Simulation summary

With the RPA on the volume (on r²SCAN's orbitals), we obtain for Li2MgZnN2 in R3m, No. 160 a RPA atomic volume of 9.93 Å3/atom.